Calculated properties

We ran rev-vdW-DF2 on solid Sn(hmds)(C7H11N2) (C7H11N2 has SMILES CN(C)Cc1ccc[n-]1) (molecular crystal, space group P21/c, 4 formula units per primitive cell) and found that its mean Sn-N bond length is 2.271 Å, its shortest intermolecular C-H contact is 2.61 Å, its shortest intermolecular H-H contact is 2.27 Å, its shortest intermolecular N-H contact is 2.93 Å and its shortest intermolecular Sn-C contact is 3.45 Å.

We ran rev-vdW-DF2 on solid Sn(C8H21N2Si2)2 (C8H21N2Si2 has SMILES CC(=N[Si](C)(C)C)[N-][Si](C)(C)C) (molecular crystal, space group Pbcn, 4 formula units per primitive cell) and found that its mean Sn-N bond length is 2.342 Å, its shortest intermolecular H-H contact is 2.21 Å, its shortest intermolecular C-H contact is 2.92 Å, its shortest intermolecular C-C contact is 3.75 Å and its shortest intermolecular Sn-C contact is 4.19 Å.